Pd3Cu2Sb (P2/m, monoclinic)
functional: HISS
computed band gap: 0.00 eV